Sr3As4 [Fdd2], temperature: 300; PET-OMAD, anharmonic (SCPH), on a structure that the potential relaxed and DFT didn't; static ω_min in the supercell (SCPH, ML potential, T = 300 K): 34 1/cm; static ω of the softest cell-doubling phonon (T = 300 K, SCPH, ML potential): 34 1/cm; anharmonicity score σ^A with quantum zero-point fluctuations at room temperature from SCPH using an MLIP: 0.23; vibrational contribution to the free energy at room temperature by SCPH with a machine-learned force field (MLFF): -45.6 meV atom⁻¹; temperature above which the structure is dynamically stable by SCPH with a machine-learning interatomic potential: 0.0 K; anharmonicity measure σ^A at room temperature without zero-point motion (SCPH, machine-learned potential): 0.23
Cu2MoO4 [P-1], temperature: 300; PET-MAD, anharmonic (SCPH), on a structure that the potential relaxed and DFT didn't; static ω_min in the supercell (SCPH, ML potential, T = 300 K): 23 1/cm; static ω of the softest cell-doubling phonon (T = 300 K, SCPH, ML potential): 23 1/cm; anharmonicity score σ^A with quantum zero-point fluctuations at room temperature from SCPH using an MLIP: 0.26; vibrational contribution to the free energy at room temperature by SCPH with a machine-learned force field (MLFF): 24.2 meV atom⁻¹; temperature above which the structure is dynamically stable by SCPH with a machine-learning interatomic potential: 0.0 K; anharmonicity measure σ^A at room temperature without zero-point motion (SCPH, machine-learned potential): 0.27